Calculated properties

| formula | symmetry | system | theory | remark | result |
|---|---|---|---|---|---|
| Sn₂YZr | Pm, #6 | - | r2SCAN+SOC | - | volume 25 Å³ per atom |
| Sn3GeSi10 | R3m | - | MACE-MPA-0 (machine-learned potential) | - | incompressibility 74 GPa |
| MgN₂Ti₃ | P6₃/mmc, #194 | - | SG4 | - | volume 13 Å³ per atom |
| K₄Sb₂Zn | R-3m, #166 | (10-10) in-plane biaxial strain of +1% | vdW-DF-cx | - | theoretical band-gap energy 0.9 eV |
| MnGa2Se4 | I-4 | - | HSE06 | - | magnetic moment per atom 0.7 Bohr magnetons per atom |
| Li2PbGeSeS3 | Cm | - | rSCAN | doubtful: it includes the strain energy of another functional's geometry | ΔE_mix vs. I-42m Li₂PbGeSe₄ and I-42m Li₂PbGeS₄ 1.951 meV per atom |
| Al₃GaP₆Sc₂ | P31m, #157 | - | r2SCANh | - | theoretical band-gap energy 2.6 eV |
| CuHfSc₂ | P4/mmm, #123 | [001] axis strained by +1%, remaining dimensions unchanged | PBEsol | - | lowest optical phonon frequency at Γ (imaginary shown as negative) 104.0 cm^-1 |
| Ba2Tl2O5 | Ima2 | - | PET-MAD-S 1.6 (machine-learned potential) | - | lowest optical phonon frequency at Γ (imaginary shown as negative) -56.54 cm^-1 |
| AgTi₂ | I4/mmm, #139 | - | MACE-MPA-0 (machine-learned potential) | without LO-TO splitting | highest Γ-point phonon frequency 283 cm^-1 |
| CsLiMnTe₂ | I-4m2, #119 | (001) in-plane biaxial strain of -0.8% | HSE06 | not the ground state; without LO-TO splitting | highest Γ-point phonon frequency 310 cm^-1 |
| Ga₉Mo₂Ti | Fmmm, #69 | - | r2SCAN+rVV10 | - | theoretical band-gap energy 0.0 eV |
| AlW₅ | Cmmm, #65 | - | TPSS | - | mean density of states in a window of roughly ±0.2 eV centred on E_F 0.805 states/eV per atom |
| AlOV₂ | P6₃/mmc, #194 | - | r2SCAN | - | volume 11 Å³ per atom |
| HfO₈Zn₆ | Fm-3m, #225 | - | r2SCAN+D3(BJ) | - | enthalpy of formation -1.9 eV per atom |
| Pb3Sn3Se2Te4 | C2/m | +1.5% biaxial strain in the (010) plane | PBEsol | doubtful: differences from other cells or methods may come from unequal k-meshes, smearings or other settings; without LO-TO splitting | highest Γ-point phonon frequency 120 cm^-1 |